* Hf2CoAu (space group P2_1/m, #11): SevenNet-l3i5 (machine-learned potential) average volume per atom 18.1 A^3/atom
* Sb3Te2 (space group R-3m): r²SCAN average volume per atom 32.4 A^3/atom
* V4MoWNi2 (space group Cmmm): r²SCAN average volume per atom 13.2 A^3/atom
* CaCo2Sn2 (space group I4/mmm, #139): GGA-PBEsol average volume per atom 19.3 A^3/atom
* CaAg4P2 (space group P4_2/mnm, #136): GGA-PBEsol average volume per atom 17.9 A^3/atom
* PtPd4AgAu3 (space group Imm2): EAM (force field) average volume per atom 15.7 A^3/atom
* AgCu9 (space group P4/m): r²SCAN average volume per atom 12.0 A^3/atom
* SnPb5SeS5 (space group Pm, #6): GGA-PBEsol average volume per atom 25.8 A^3/atom
* SrRuGe3 (space group P6_3/mmc, #194): MACE-MPA-0 (machine-learned potential) average volume per atom 20.1 A^3/atom
* Tl2CS3 (space group C2/c, #15): GGA-PBEsol average volume per atom 23.6 A^3/atom
* Pd4Te3SeI8 (space group Cm, #8): r²SCAN+D3(BJ) average volume per atom 30.3 A^3/atom
* Ti3Cu2AgAl9 (space group R3): EAM (force field) average volume per atom 18.2 A^3/atom
* MoCr (space group Cmmm, #65): PET-OMat-S (machine-learned potential) average volume per atom 13.8 A^3/atom
* Au8Ag3 (space group C2/m): GGA-PBEsol average volume per atom 16.9 A^3/atom
* Y2Ni2O5 (space group P42/m): r²SCAN0 average volume per atom 11.2 A^3/atom
* Ta3Nb4Mn (space group P4/mmm, #123): GGA-PBEsol average volume per atom 16.7 A^3/atom
* TaW4Mo5 (space group P4/mmm, #123): r²SCAN average volume per atom 16.0 A^3/atom
* ordered Pd4Se0.5S0.5 (space group P-4, #81): PET-MAD-S 1.6 (machine-learned potential) average volume per atom 15.5 A^3/atom
* MgAg4Al2 (space group R-3m, #166): PET-OMat-S (machine-learned potential) average volume per atom 18.3 A^3/atom
* CdZnPb2As4 (space group I-4, #82): PET-MAD-S 1.6 (machine-learned potential) average volume per atom 28.2 A^3/atom
* NbNi2Cu (space group Pmmn, #59): r²SCAN average volume per atom 12.4 A^3/atom
* Nb2Ta2VAl (space group C2/m, #12): PET-MAD-S 1.6 (machine-learned potential) average volume per atom 17.4 A^3/atom
* Sr2SbBr (space group I4_1/amd, #141): LDA average volume per atom 33.4 A^3/atom
* LiIn2BiSeS (space group Imm2, #44): r²SCAN+D3(BJ) average volume per atom 28.0 A^3/atom